First-principles data

We ran r2SCAN+rVV10 on a polar o-phase (Pca21) ZrO2 (110) film with 8 layers of metal ions and vacuum on both sides (bulk P along [001], 2 surface oxygen per face per 37 Å² cell replaced, each by 2 fluorine atoms) (remark: not checked against measurements) and found that its average bond distance of surface fluorine coordinated by 1 cation is 1.89 Å, its average partial charge (Bader) on surface F attached to 1 cation is -0.66 e, its average bond length of 2-fold coordinated surface F is 2.16 Å, its average Bader charge of 2-fold coordinated surface F is -0.77 e, its average bond length of 3-fold coordinated surface F is 2.28 Å and its average Bader charge of 3-fold coordinated surface F is -0.78 e.

We ran r2SCAN-D4//ωB97X-D3(BJ) on the gas-phase dissociative electron attachment e⁻ + SeMe(SiH3) → Se(SiH3)⁻ + CH3 (remark: not checked against measurements) and found that its Eth (thermochemical, 0 K) is -0.19 eV.